According to transition-state theory on r²SCAN+rVV10, the reaction F* + aniline → NHPh* + HF on amorphous SiO₂ with 4.1 × 10¹⁴ F atoms/cm² (1.45 nm² periodic slab, gas held at 10 Pa) (remark: not checked against measurements; one patch of a glass that a learned potential made; the slab has a lower form) has a Arrhenius activation energy of desorption of the gaseous product (250 °C) of 0.29 eV, a log10 of the prefactor of desorption of the gaseous product in s⁻¹ (250 °C) of 15.1 and a log10 of the rate constant of desorption of the gaseous product in s⁻¹ (250 °C) of 12.3. At the transition-state theory on HSE06-D3(BJ)//r²SCAN+rVV10 level, the reaction N-H* + HfCl4 → N-HfCl3* + HCl on AlN(0001), with NH2 on three in four of the top Al atoms and NH3 on the rest (1.00 nm² cell, gas at 10 Pa) (remark: not checked against measurements; the polar slab has an unscreened field) shows a Arrhenius activation energy of desorption of the gaseous product (250 °C) of 0.39 eV and a log10 of the rate constant of desorption of the gaseous product in s⁻¹ (250 °C) of 11.1. According to transition-state theory on r²SCAN+rVV10, the reaction O-H* + MoCl5 → O-MoCl4* + HCl at a full inhibitor layer of trimethoxy(propyl)silane (bound by Si(nPr)(OMe)3 + H* → SiC5H13O2* + CH4O; 1.8 per nm²) on TiN(111) with a full monolayer of O at the next-layer N lattice sites and 1/3 ML H bonded to O (1.62 nm² periodic slab, gas held at 10 Pa) (remark: not checked against measurements; each molecule is taken to wait as the bound ion; with estimated vibrations) has a Arrhenius activation energy of desorption of the gaseous product (400 °C) of 0.28 eV, a log10 of the prefactor of desorption of the gaseous product in s⁻¹ (400 °C) of 14.6 and a log10 of the rate constant of desorption of the gaseous product in s⁻¹ (400 °C) of 12.5. At the transition-state theory on rev-vdW-DF2//r²SCAN+rVV10 level, the reaction OH* + BuSH → SBu* + H2O (BuSH = butanethiol) on native cobalt oxide, modelled as wurtzite CoO(0001) with 5.7 bridging OH/nm² (1.40 nm² periodic slab, gas held at 10 Pa) (remark: not checked against measurements; this method nearly closes the oxide's gap) shows a Arrhenius activation energy of desorption of the gaseous product (250 °C) of 0.48 eV and a log10 of the rate constant of desorption of the gaseous product in s⁻¹ (250 °C) of 11.4.